DFT-LDA predicts that Si3GeN4O2 (space group P1) has a volume of 12 Å³/atom.